{"compound": "monoclinic V3F8", "space_group": "P2/m", "method": "r²SCAN+rVV10", "cell volume per atom [Å3/atom]": 12.3}
{"compound": "perovskite rubidium manganese trifluoride", "space_group": "Pm-3m", "method": "r²SCAN+rVV10", "theoretical electronic band gap [eV]": 3.63}
{"compound": "orthorhombic Ni2BaGe", "space_group": "Pmmn", "system": "double counting: fixed, kelvin: 600", "method": "PBEsol+DMFT at 600 K with a fixed double counting", "percentage of magnetic-ion-derived states at the poorer edge of the DMFT gap Eg, reported as 0 if Eg is zero or set by a wide band [%]": 0.0}
{"compound": "gamma-tellurium dioxide", "method": "DFT (r2SCAN)", "formation energy from the elements [eV/atom]": -1.06, "experiment": "TeO2 (P41212): formation enthalpy -77.1 kcal/mol (298 K)"}
{"compound": "CaBeSiO4", "space_group": "Cc", "method": "DFT (r2SCAN)", "formation energy from the elements [eV/atom]": -3.17}
{"compound": "tetragonal Pd2YGe2(112) slab", "space_group": "I4/mmm", "method": "DFT (r2SCAN)", "surface energy σ [J/m2]": 1.24}
{"compound": "triclinic Ge4P3H7", "space_group": "P1", "method": "hybrid DFT (HSE06)", "theoretical electronic band gap [eV]": 1.39}
{"compound": "tetragonal K2BF5", "space_group": "P-42_1m", "method": "DFT (r2SCAN)", "net spin moment [μ_B/atom]": 0.00}
{"compound": "rhombohedral potassium fluoborate", "space_group": "R3m", "method": "DFT (r2SCAN)", "density [g/cm³]": 2.49, "energy relative to the most stable decomposition products [meV per atom]": 31, "cohesive energy per atom [eV/atom]": 4.98, "experiment": "KBF4 (Pnma): density 2.5 g/cm³ (printed as relative density)"}
{"compound": "orthorhombic lithium magnesium germanate", "space_group": "C222_1", "method": "DFT (r2SCAN)", "cell volume per atom [Å3/atom]": 11.3}
{"compound": "rhombohedral AlNiO2", "space_group": "R-3m", "method": "r²SCAN+U", "cell volume per atom [Å3/atom]": 9.8}
{"compound": "tetragonal sodium thioantimonate", "method": "r²SCAN+rVV10", "bulk modulus B0 [GPa]": 26}